Q: What does r2SCAN meta-GGA give for wurtzite MgTe?
A: The lattice constant a is 4.573 Å and the length of lattice vector c is 7.450 Å.
Experimentally, MgTe (P63mc) has a = 4.54, c = 7.39 Å (wurtzite, 298 K).

Task: estimate the DFT (PBEsol) result for Li6CuB4O10 in P1.
Answer: lattice constant a 4.811 Å, unit-cell parameter b 6.424 Å and length of lattice vector c 7.156 Å

Q: What does r2SCAN meta-GGA give for $\mathrm{In_{Al}}$ in intermetallic AuAl in P-6m2, No. 187 (8.33% In doping)?
A: The lattice constant a is 3.941 Å, the length of lattice vector c is 2.815 Å, the mean distance between the dopant and its 8 nearest neighbours is 2.813 Å and the volumetric strain based on volume per atom is 1.655 %.

Q: What does r2SCAN meta-GGA give for the barium copper phosphide BaCu$_4$P$_2$ in C2/m, No. 12?
A: The lattice constant a is 3.963 Å, the unit-cell parameter b is 15.24 Å, the length of lattice vector c is 4.009 Å, the volumetric mass density is 6.220 g/cm^3, the mean nearest-neighbour distance is 2.436 Å and the conventional-cell β is 90.03 °.

Task: estimate the r2SCAN meta-GGA result for wolframite-type ScTaO$_4$ in P2/c, No. 13.
Answer: lattice constant a 4.816 Å, unit-cell parameter b 5.703 Å and length of lattice vector c 5.125 Å

Task: estimate the r2SCAN meta-GGA result for In3Al4P2As5 in P1.
Answer: lattice constant a 4.102 Å, unit-cell parameter b 9.167 Å and length of lattice vector c 10.04 Å

Task: estimate the r2SCAN meta-GGA result for $\mathrm{Mn_{Zr}}$ in zirconium telluride ZrTe in P-6m2, No. 187 (1 out of 18).
Answer: lattice constant a 3.810 Å, length of lattice vector c 3.864 Å, mean distance between the dopant and its 6 nearest neighbours 2.918 Å and volumetric strain based on volume per atom 0.127 %

Task: estimate the r2SCAN meta-GGA result for intermetallic CaMg$_3$Al$_8$ in P3m1, No. 156.
Answer: lattice constant a 5.487 Å and length of lattice vector c 8.769 Å

Q: What does DFT (PBEsol) give for $\mathrm{Gd_{Tb}}$ in Ba$_2$TbSbO$_6$ in Fm-3m, No. 225 (1 out of 4)?
A: The lattice constant a is 8.434 Å, the mean distance between the dopant and its 6 nearest neighbours is 2.229 Å and the volumetric strain based on volume per atom is 0.265 %.

Q: What does r2SCAN+D3(BJ) give for $\mathrm{S_{Se}}$ (site 2 of 4) in 6R-TaSe$_2$ (1 out of 16)?
A: The lattice constant a is 3.460 Å, the length of lattice vector c is 37.66 Å, the mean distance between the dopant and its 3 nearest neighbours is 2.437 Å and the volumetric strain based on volume per atom is -0.841 %.

Q: What does r2SCAN meta-GGA give for ordered Sn$_{0.1875}$Si$_{0.3125}$Ge$_{0.5}$ in P3m1, No. 156?
A: The lattice constant a is 4.056 Å and the length of lattice vector c is 26.89 Å.

Task: estimate the HSE06 hybrid DFT result for GaAlS$_2$Se in Cm, No. 8.
Answer: lattice constant a 12.46 Å, unit-cell parameter b 3.757 Å, length of lattice vector c 5.519 Å, volumetric mass density 3.404 g/cm^3, mean nearest-neighbour distance 2.263 Å and conventional-cell β 115.0 °